DFT results

Q: What does r2SCAN meta-GGA give for PdPtB (palladium platinum boride) [P2/m, #10] (under biaxial strain of +1.5% in the (001) plane)?
A: The maximum first-shell bond length around boron is 2.182 Å and the strain along the (001) plane normal is -2.170 %.

Q: What does HSE06 hybrid DFT give for GaB4As3PSb [P1, #1] (under 6 GPa pressure)?
A: The maximum first-shell bond length around boron is 2.248 Å and the volume change is -4.356 %.

Q: What does r2SCAN meta-GGA give for orthorhombic FeB4 (under biaxial strain of -3% in the (001) plane)?
A: The maximum first-shell bond length around boron is 2.098 Å and the strain along the (001) plane normal is 1.836 %.

Task: estimate the r2SCAN meta-GGA result for UBC [Cmcm] (+0.8% biaxial strain in the (001) plane).
Answer: maximum first-shell bond length around boron 1.581 Å and strain along the (001) plane normal -0.657 %

Q: What does DFT (PBEsol) give for CoNiB (cobalt nickel boride) [Aem2, #39] (under biaxial strain of +0.75% in the (100) plane)?
A: The maximum first-shell bond length around boron is 2.136 Å and the strain along the (100) plane normal is -0.662 %.

Task: estimate the DFT (PBEsol) result for MnBAsO [Pmc21, #26] (under 3 GPa pressure).
Answer: maximum first-shell bond length around boron 1.384 Å and volume change -4.644 %

Task: estimate the r2SCAN meta-GGA result for Sc6BC [P2/m] (-1.6% biaxial strain in the (001) plane).
Answer: maximum first-shell bond length around boron 2.378 Å and strain along the (001) plane normal 0.607 %

Task: estimate the r2SCAN meta-GGA result for In2B2As3Sb [Fmm2, #42].
Answer: maximum first-shell bond length around boron 2.372 Å

Q: What does DFT (PBEsol) give for MnB4 [Immm] (-1.2% biaxial strain in the (100) plane)?
A: The maximum first-shell bond length around boron is 2.163 Å and the strain along the (100) plane normal is 0.549 %.